1. Mg6Rh5Cu (Immm): DFT (r2SCAN) Bader partial charge averaged over Mg sites 1.58 e, Bader partial charge averaged over Rh sites -1.72 e, Bader partial charge averaged over Cu sites -0.87 e
2. Ca₃MgPt₃ (Cmcm, #63): DFT (r2SCAN) Bader partial charge averaged over Ca sites 1.37 e, Bader partial charge averaged over Mg sites 1.43 e, Bader partial charge averaged over Pt sites -1.84 e
3. Mg₂In₉Ga (P4/mmm, #123): DFT (r2SCAN) Bader partial charge averaged over Mg sites 1.43 e, Bader partial charge averaged over In sites -0.31 e, Bader partial charge averaged over Ga sites -0.11 e
4. Tb₅Si₃B (P6₃/mcm, #193): DFT (r2SCAN) Bader partial charge averaged over Tb sites 1.45 e, Bader partial charge averaged over Si sites -1.88 e, Bader partial charge averaged over B sites -1.61 e
5. MgCu₆Si₂ (P4/mmm, #123): DFT (r2SCAN) Bader partial charge averaged over Mg sites 1.66 e, Bader partial charge averaged over Cu sites -0.15 e, Bader partial charge averaged over Si sites -0.37 e
6. Ca₂YIn₃ (P4/mmm, #123): DFT (r2SCAN) Bader partial charge averaged over Ca sites 1.31 e, Bader partial charge averaged over Y sites 1.42 e, Bader partial charge averaged over In sites -1.35 e
7. Ca₃CuSi₃ (C2/m, #12): DFT (r2SCAN) Bader partial charge averaged over Ca sites 1.35 e, Bader partial charge averaged over Cu sites -0.44 e, Bader partial charge averaged over Si sites -1.20 e
8. Mg2InBi2 (P4/mbm): r2SCAN+rVV10 Bader partial charge averaged over Mg sites 1.47 e, Bader partial charge averaged over In sites 0.06 e, Bader partial charge averaged over Bi sites -1.50 e
9. C₄H₁₀Hg₂O₆P₂ (P2₁/c, #14): r2SCAN+rVV10 Bader partial charge averaged over Hg sites 0.69 e, Bader partial charge averaged over H sites 0.15 e, Bader partial charge averaged over C sites -0.32 e, Bader partial charge averaged over P sites 3.66 e, Bader partial charge averaged over O sites -1.49 e
10. Sc₁₀PdAg₃ (P6₃/mmc, #194): DFT (r2SCAN) Bader partial charge averaged over Pd sites -3.04 e, Bader partial charge averaged over Ag sites -2.29 e
11. Na₂Po₅ (C2/m, #12): r2SCAN+rVV10 Bader partial charge averaged over Na sites 0.86 e, Bader partial charge averaged over Po sites -0.34 e
12. CaGd₄ON₄ (I4/m, #87): DFT (r2SCAN) Bader partial charge averaged over Ca sites 1.47 e, Bader partial charge averaged over Gd sites 1.87 e, Bader partial charge averaged over O sites -1.48 e, Bader partial charge averaged over N sites -1.87 e
13. Li8NpTe6 (R-3): r2SCAN+rVV10 Bader partial charge averaged over Li sites 0.88 e, Bader partial charge averaged over Np sites 1.74 e, Bader partial charge averaged over Te sites -1.47 e
14. Nb₅Cu₄Si₄ (I4/m, #87): DFT (r2SCAN) Bader partial charge averaged over Nb sites 0.90 e, Bader partial charge averaged over Cu sites -0.28 e, Bader partial charge averaged over Si sites -0.84 e
15. 2H delafossite CuCrO₂: r2SCAN+U Bader partial charge averaged over Cu sites 0.60 e, Bader partial charge averaged over Cr sites 1.85 e, Bader partial charge averaged over O sites -1.22 e
16. V₃Rh₂Pd₃ (Immm, #71): DFT (r2SCAN) Bader partial charge averaged over V sites 1.12 e, Bader partial charge averaged over Rh sites -0.53 e, Bader partial charge averaged over Pd sites -0.77 e
17. Cs₂Cd₂S₃ (C2/m, #12): r2SCAN+rVV10 Bader partial charge averaged over Cs sites 0.80 e, Bader partial charge averaged over Cd sites 0.87 e, Bader partial charge averaged over S sites -1.11 e
18. Cs2KSc3F12 (R-3m): DFT (r2SCAN) Bader partial charge averaged over Cs sites 0.94 e, Bader partial charge averaged over K sites 0.91 e, Bader partial charge averaged over Sc sites 2.25 e, Bader partial charge averaged over F sites -0.79 e
19. Ba₂HgO₂At₂ (C2/m, #12): r2SCAN+rVV10 Bader partial charge averaged over Ba sites 1.52 e, Bader partial charge averaged over Hg sites 0.76 e, Bader partial charge averaged over O sites -1.21 e, Bader partial charge averaged over At sites -0.69 e
20. Ba2Sb (I4/mmm): r2SCAN+rVV10 Bader partial charge averaged over Ba sites 0.97 e, Bader partial charge averaged over Sb sites -1.93 e
21. C₂₄H₁₆CuF₆O₄ (P1̄, #2): r2SCAN+rVV10 Bader partial charge averaged over Cu sites 1.24 e, Bader partial charge averaged over H sites 0.05 e, Bader partial charge averaged over C sites 0.28 e, Bader partial charge averaged over O sites -1.17 e, Bader partial charge averaged over F sites -0.68 e
22. MgHfCoIr (F4̄3m, #216): DFT (r2SCAN) Bader partial charge averaged over Mg sites 1.60 e, Bader partial charge averaged over Hf sites 1.59 e, Bader partial charge averaged over Co sites -0.75 e, Bader partial charge averaged over Ir sites -2.44 e
23. LiCa2Pd3 (R-3m): DFT (r2SCAN) Bader partial charge averaged over Li sites 0.84 e, Bader partial charge averaged over Ca sites 1.31 e, Bader partial charge averaged over Pd sites -1.16 e
24. Cu₃Nb₂O₈ (P1̄, #2): DFT (r2SCAN) Bader partial charge averaged over Cu sites 1.25 e, Bader partial charge averaged over Nb sites 2.82 e, Bader partial charge averaged over O sites -1.17 e